{"compound": "ScInO3", "space_group": "P63/mmc", "method": "DFT-LDA", "formation energy [eV/atom]": -2.73}